Calculated properties

* zinc-blende SiC, Ag substituting for Si, 3C polytype, charge 0, spin 3/2, about Td symmetry, nucleus: Si with 4 C at 1.89 Å, 4.36 Å from the atom with the most spin, mean of 6 alike: DD-PBE0 on HSE06 geometries (remark: the isotropic part lacks core polarization) Fermi-contact hyperfine coupling a for silicon-29 0.47 MHz, ²⁹Si anisotropic hyperfine parameter b (with A∥ = a + 2b) -0.11 MHz